With TPSS, we obtain for ordered Ga$_{0.4}$Al$_{0.6}$Sb in R3m, #160 (remark: doubtful: it includes the strain energy of another functional's geometry) an E$_f$ of -0.13 eV per atom.